Simulation summary

Calculations on Ir2PdNiGe4 [Pm, monoclinic] with GGA-PBEsol yield a formation energy per atom of -0.40 eV/atom.
With GGA-PBE, we obtain for LiSnH3 [P4mm, tetragonal] (remark: doubtful: it relaxed to a cell whose proportions differ from the given one's by over 8%) a formation energy per atom of 0.22 eV/atom.
With GGA-PBE, we obtain for GaAlAsSb [R3m, rhombohedral] (-1% biaxial strain in the (0001) plane) an out-of-plane strain ε⊥ for the (0001) orientation of 0.479 %.
Calculations on SrCaRu2O6 [I-42m, tetragonal] (-2% uniaxial strain along [100]) with r²SCAN yield a unit cell dimension c of 7.681 Å, a mass density of 6.030 g/cm3, an average nearest-neighbor distance ⟨dNN⟩ of 2.058 Å, a shortest Sr nearest-neighbour distance of 2.498 Å, a longest Sr–neighbour distance in the first coordination sphere of 3.036 Å and an average transverse strain of 0.656 %.
With GGA-PBEsol, we obtain for SnGeSi6 [Pm, monoclinic] (+1.5% uniaxial strain along [010], other dimensions held) (remark: doubtful: the gap is so narrow that the bands may be inverted) a harmonic mean of the directional hole effective masses of 0.162 m₀.
Calculations on a 2D sheet of Mo2SSe3 (+0.75% biaxial strain in its plane) with GFN1-xTB (tight binding) (remark: without LO-TO splitting) yield a highest-frequency Γ mode without LO–TO splitting of 352 1/cm.
With PET-OMAD-S (machine-learned potential), we obtain for Re3P2S3 [P-62m, hexagonal] a C44 of 63.47 GPa.
With GGA-PBEsol, we obtain for Ta2WCo9 [R3m, rhombohedral] (+1.5% uniaxial strain along [0001], other dimensions held) an average DOS within approximately ±0.4 eV of the Fermi level of 1.001 states/eV per atom, an E(ε) − E(0) of 4.073 meV/atom and a longitudinal stress in uniaxial tension (+) or compression (−) of 7.673 GPa.